HSE06 on r²SCAN geometries gives a Ga atom (bonded to 4 O at 1.82 to 1.89 Å) in amorphous InGaZnO4 of low density (4.75 g/cm³) (defect-free, quenched sample 7) (remark: such values missed their lab check; a learned potential made the glass; the sign means little, as η is near 1) a nuclear quadrupole coupling constant C_Q of ⁷¹Ga of 13.4 MHz.